Computed values

Calculations on thermal atomic layer deposition of NiSi on the Ni/Si-terminated NiSi(010) surface (axes b < a < c) using Ni(allyl)Cp followed by SiH3CH3 (doses: 10 Pa for 2 s then 100 Pa for 10 s, with 5 s purges) with a mean-field microkinetic model on rev-vdW-DF2 (worse than guessing on published processes) (remark: this model missed its lab check; growth from the precursor alone may be false; the precursor already loosens a ligand as it lands; the model has no sink for the precursor's carbon, so any that stays limits growth; saturation is unsure, as dense layers rebuild the surface; no growth of NiSi, with solid C favoured; that may be false, as this functional puts deposition too far uphill; not yet steady) yield a net number of Ni atoms deposited per unit area per cycle at 100 °C of 0.00 atoms/nm², a net number of Si atoms deposited per unit area per cycle at 100 °C of 0.0054 atoms/nm², a net number of Ni atoms deposited per unit area per cycle at 200 °C of 0.018 atoms/nm², a net number of Si atoms deposited per unit area per cycle at 200 °C of 0.037 atoms/nm², a net number of Ni atoms deposited per unit area per cycle at 300 °C of 0.13 atoms/nm² and a net number of Si atoms deposited per unit area per cycle at 300 °C of 0.26 atoms/nm².